Computed values

1. lead diselenide (PbSe2) (I4/mcm, tetragonal), (100)-oriented surface, 9.6-Å-thick slab: DFT-r2SCAN ionization potential 4.73 eV